At the DFT-PBEsol level, 6-atom Pt cluster on the TiN(111) surface terminated with a monolayer of O substituting for the next N layer (most stable structure located, not reacted with the substrate) (remark: the same calculation in r2SCAN+rVV10 missed its lab check; a larger cell may hold a lower, longer shape; rests on an intact structure that is metastable against reacting with the surface; the program warned about an electronic state; an idealized termination) shows a cluster binding energy per atom with respect to atoms in vacuum (> 0 if bound) of 4.20 eV.

According to rev-vdW-DF2, Sn5 cluster adsorbed on monolayer MoS$_2$ (most stable structure located, not reacted with the substrate) (remark: the same calculation in r2SCAN+rVV10 missed its lab check; the program warned about an electronic state) has a cluster binding energy per atom with respect to atoms in vacuum (> 0 if bound) of 2.65 eV.

At the DFT-PBEsol level, a 5-atom Sn nanocluster on Ru(0001) with O occupying 25% of the hcp hollows in a (2×2) superstructure (most stable structure located, not reacted with the substrate) (remark: the same calculation in r2SCAN+rVV10 missed its lab check; the program warned about an electronic state) shows a cluster binding energy per atom with respect to atoms in vacuum (> 0 if bound) of 4.45 eV.

According to rev-vdW-DF2, the AlN(10$\bar{1}$0)-supported Pt_6 cluster (bare support) (most stable structure located, not reacted with the substrate) (remark: the same calculation in r2SCAN+rVV10 missed its lab check; a larger cell may hold a lower, longer shape; the program warned about an electronic state) has a cluster binding energy per atom with respect to atoms in vacuum (> 0 if bound) of 5.04 eV.

According to rev-vdW-DF2, the GaN(10$\bar{1}$0)-supported Pt_6 cluster (bare support) (most stable structure located, not reacted with the substrate) (remark: the same calculation in r2SCAN+rVV10 missed its lab check; a larger cell may hold a lower, longer shape; the program warned about an electronic state) has a cluster binding energy per atom with respect to atoms in vacuum (> 0 if bound) of 4.89 eV.

According to DFT-PBEsol, a 5-atom tin nucleus on the clean distorted cubic TaN(100) surface (most stable structure located, not reacted with the substrate) (remark: the same calculation in r2SCAN+rVV10 missed its lab check; the program warned about an electronic state; a soft, vacancy-free slab, unlike the real crystal) has a cluster binding energy per atom with respect to atoms in vacuum (> 0 if bound) of 3.63 eV.

At the DFT-PBEsol level, a cluster of 5 Pt atoms on the bare monoclinic HfO$_2$($\bar{1}$11) surface (most stable structure located, not reacted with the substrate) (remark: the same calculation in r2SCAN+rVV10 missed its lab check; the program warned about an electronic state) shows a cluster binding energy per atom with respect to atoms in vacuum (> 0 if bound) of 4.73 eV.

According to rev-vdW-DF2, the Sn_4 cluster on α-Al$_2$O$_3$(0001) hydroxylated with 15.3 bridging OH per nm² (most stable structure located, not reacted with the substrate) (remark: the same calculation in r2SCAN+rVV10 missed its lab check; may include a change of the surface itself; the program warned about an electronic state) has a cluster binding energy per atom with respect to atoms in vacuum (> 0 if bound) of 2.62 eV.